Bi3NiCo2La9 [P-3m1, #164], uniaxial strain ε = -2.4% along [1-100] | DFT-r2SCAN (remark: doubtful: the cells may differ in a second way, such as a distortion that only some of them made, so their differences needn't come from the stated change) | density of states within about 0.4 eV of the Fermi level 0.922 states/eV per atom
Ga3B3N4As2 [Amm2] | r²SCAN+D3(BJ) | density of states within about 0.4 eV of the Fermi level 0.149 states/eV per atom
Nb7C2N5 [Immm, #71] | SCAN+rVV10 | density of states within about 0.4 eV of the Fermi level 0.412 states/eV per atom
Pb4Pt4PdNi3 [I4mm, #107] | DFT-PBEsol | density of states within about 0.4 eV of the Fermi level 0.763 states/eV per atom
InAlIr2O8 [P-1, #2] | DFT (LDA) | density of states within about 0.4 eV of the Fermi level 0.473 states/eV per atom
WPt3Se8 [C2/m] | PBEsol+SOC | density of states within about 0.4 eV of the Fermi level 0.389 states/eV per atom
GaTlIr2Fe2Hf2 [P-4m2, #115] | DFT-PBEsol | density of states within about 0.4 eV of the Fermi level 0.459 states/eV per atom
Rh6NdGe4 [P-6m2, #187], under an applied pressure of 8 GPa | DFT-PBEsol | density of states within about 0.4 eV of the Fermi level 0.396 states/eV per atom
Ga8Te3Se [Amm2] | mBEEF | density of states within about 0.4 eV of the Fermi level 0.287 states/eV per atom
NiTiHf [Pnma, #62] | HSE12s (remark: doubtful: the average over energy may be far from the value at the Fermi level itself, and can even change the other way) | density of states within about 0.4 eV of the Fermi level 0.457 states/eV per atom
ReWMoNbSe8 [Pmm2, #25] | DFT (LDA) | density of states within about 0.4 eV of the Fermi level 0.419 states/eV per atom
ReMoS4 [P21/m, #11] | rev-vdW-DF2 | density of states within about 0.4 eV of the Fermi level 0.302 states/eV per atom
Cr2FeSrO8 [P-3m1, #164], uniaxial strain ε = +2% along [11-20] | DFT-r2SCAN | density of states within about 0.4 eV of the Fermi level 0.248 states/eV per atom | spin polarisation near the Fermi level -99.35 % | largest spin moment on one atom 3.778 μB | energy relative to the unstrained cell 1.164 meV/atom | uniaxial stress, positive in tension 1.341 GPa
SnCd6S3Se4 [Cm, #8], (001) plane strained biaxially by -1% | DFT-r2SCAN | density of states within about 0.4 eV of the Fermi level 0.050 states/eV per atom | energy relative to the unstrained cell 1.934 meV/atom | mean in-plane stress, positive in tension -1.219 GPa
CoPbS2 [P4/nmm, #129], antiferromagnetic order between adjacent (110) planes | AM05 | density of states within about 0.4 eV of the Fermi level 0.566 states/eV per atom
BAl5N5Sb [P3m1, #156] | mBEEF | density of states within about 0.4 eV of the Fermi level 0.109 states/eV per atom
Co2Ni5SiGe3 [P3m1, #156] | DFT-r2SCAN | density of states within about 0.4 eV of the Fermi level 0.640 states/eV per atom
InZnPd2Pt4Mg8 [P2/m, #10] | DFT (LDA) | density of states within about 0.4 eV of the Fermi level 0.315 states/eV per atom
Al2GaCo3 [P4/mmm, #123] | DFT-PBEsol | density of states within about 0.4 eV of the Fermi level 0.549 states/eV per atom
BiAu2AgBa4 [R3m, #160], ordered, space group R3m, 25% unlike pairs | DFT-r2SCAN | density of states within about 0.4 eV of the Fermi level 0.571 states/eV per atom | energy relative to the R-3m order 0.831 meV/atom
Pd5Cu3 [C2/m] | rev-vdW-DF2 | density of states within about 0.4 eV of the Fermi level 1.250 states/eV per atom
PdPt6Fe5 [Cmmm, #65] | WC | density of states within about 0.4 eV of the Fermi level 0.864 states/eV per atom | spin polarisation near the Fermi level -39.74 % | largest spin moment on one atom 3.124 μB
InAg2Gd [P4/mmm, #123], ordered, space group P4/mmm, 67% unlike pairs | DFT-r2SCAN | density of states within about 0.4 eV of the Fermi level 0.510 states/eV per atom | spin polarisation near the Fermi level 12.61 % | largest spin moment on one atom 7.022 μB
MnFe11Pt2Pd2 [Amm2], -1.6% biaxial strain in the (100) plane | DFT-PBEsol | density of states within about 0.4 eV of the Fermi level 1.112 states/eV per atom | spin polarisation near the Fermi level -32.22 % | largest spin moment on one atom 3.164 μB | energy relative to the unstrained cell 4.479 meV/atom | mean in-plane stress, positive in tension -3.727 GPa